Simulation summary

Formula  Method  Remark  Thermodynamic threshold (T = 0 K) [eV]
gas-phase dissociative electron attachment e⁻ + HfCp2H2 → HfCp2H⁻ + H  r2SCAN-D4//ωB97X-D3(BJ)  not checked against measurements; a ground state's spin is unsure  2.73
electron-induced dipolar dissociation of gaseous CHI2 into H⁻ and CI2⁺  CCSD(T)//ωB97X-D3(BJ)  not checked against measurements  11.23
the gas-phase dissociative ionization e⁻ + SeH(NHMe) → Se(NHMe) + H⁺ + 2 e⁻  CCSD(T)//ωB97X-D3(BJ)  not checked against measurements  16.40
gas-phase dissociative ionization e⁻ + SnMe3Et → SnMe3 + C2H5⁺ + 2 e⁻  r2SCAN-D4//ωB97X-D3(BJ)  not checked against measurements  10.76